DFT results

## wurtzite GaN (space group P6₃mc), iron-for-gallium substitution neighboring a sulfur-for-nitrogen substitution, charge +1, spin 5/2, about C3v symmetry, nucleus: N with 1 Fe at 1.93 Å and 3 Ga at 1.94 to 1.96 Å, 1.93 Å from the atom with the most spin, mean of 3 alike
r2SCAN on HSE06 geometries results
quadrupole coupling eQVzz/h of ¹⁴N: -1.05 MHz
net spin on the atom (in its Voronoi cell): 0.204 electrons

## BN (space group F-43m), N on B's site, charge -1, spin 1/2, about Cs symmetry, nucleus: N with 3 B at 1.48 to 1.51 Å, with the most spin
r2SCAN on HSE06 geometries results
quadrupole coupling eQVzz/h of ¹⁴N: -0.54 MHz
net spin on the atom (in its Voronoi cell): 0.393 electrons